Calculated properties

Calculations on Au2Te2Se (space group C2/m) with AM05 yield a calculated band gap of 0.00 eV.